Q: What does PBE+D3(BJ) give for a sheet of SnGeSe4 in C2/m (1 layer)?
A: The heat of formation is -0.15 eV atom⁻¹.

Task: estimate the PBEsol result for an ultrathin sheet of zirconium tin selenide ZrSn2Se6.
Answer: heat of formation -0.61 eV atom⁻¹